FrKBr2 [R-3m] (on the lattice of FrKI2) was studied in PET-MAD-S 1.6+D3(BJ) (machine-learned potential) (remark: without LO-TO splitting), where its maximum zone-center phonon frequency (no LO-TO splitting) equals 85 1/cm.
Within PET-MAD-S 1.6 (machine-learned potential), orthorhombic Al4NP3 [Amm2, #38] (remark: without LO-TO splitting) is found to have a maximum zone-center phonon frequency (no LO-TO splitting) of 564 1/cm.